DFT results

Li2Mg12ScAlO16 [Pmmm] was studied in r²SCAN+rVV10, where its largest longitudinal-mode acousto-optic figure of merit equals 0.34 10⁻¹⁵ s³/kg, its largest Brillouin scattering figure of merit n⁷p²/ρv equals 0.5 10⁻⁹ m² s/kg, its pressure coefficient of the mean refractive index equals -0.99 10⁻³ per GPa and its max. stress optical coefficient (SOC) equals 2.46 per TPa.